Computed values

compound, space group, case, theory, result
lithium hexafluorostannate (Li2SnF6), P4_2/mnm, "(001)-oriented surface, 18.4 Å film", r2SCAN, E_surf 0.32 J/m²
intermetallic BaZn2 (110) surface, Imma, 8.4 Å film, PBEsol, average nearest-neighbor distance 2.783 Å; distance between the top and bottom atomic planes of the slab 6.998 Å; shortest interatomic distance 2.553 Å
CaRu2C2, I4/mmm, -, r²SCAN+SOC, formation energy per atom 0.03 eV/atom
GaSBr, Pmn21, "sheet, 2 layers", SCAN, electron affinity 4.21 eV